amorphous InGaZnO₄ (a-InGaZnO₄), Ga atom (bonded to 4 O; 3.75 Å from the defect) at an O vacancy (charge +2; the missing O was bonded to 3 In and 1 Ga; nearest metals In at 2.2 Å, Ga at 2.2 Å, In at 2.4 Å, In at 2.9 Å and Zn at 3.5 Å) by r²SCAN (remark: such values missed their lab check; a learned potential made the glass) => ⁷¹Ga quadrupole coupling C_Q (eQV_zz/h) -11.8 MHz, quadrupolar asymmetry parameter η_Q 0.59